Q: What does r²SCAN+U give for Mo1 Na1 O2 (No. 166)?
A: The theoretical electronic band gap is 3.53 eV.